Computed values

Cs3Rb2CuSb2 in R-3m / GGA-PBEsol (remark: without LO-TO splitting) / highest zone-center phonon 235 cm-1